DFT results

When AlY₂Ge₃ (Pnma) (r²SCAN meta-GGA geometry, axes labelled c, a, b from longest to shortest) is calculated with PBEsol + Boltzmann transport with a constant relaxation time (remark: the same calculation in r2SCAN missed its lab check on Hall coefficients for a constant mean free path; a component's sign depends on the scattering that is assumed; so anisotropic that a polycrystal's value can lie far from the mean), the low-field Hall coefficient R0 for H ∥ a at T = 295 K is -6.27 ×10⁻¹⁰ m³/C, the ordinary low-field Hall coefficient RH for B ∥ b at 295 K (negative for electrons) is 0.536 ×10⁻¹⁰ m³/C, the 295 K low-field ordinary Hall coefficient (B along c, electrons negative, holes positive) is 4.25 ×10⁻¹⁰ m³/C and the orientationally averaged weak-field ordinary Hall coefficient at 295 K is -0.495 ×10⁻¹⁰ m³/C.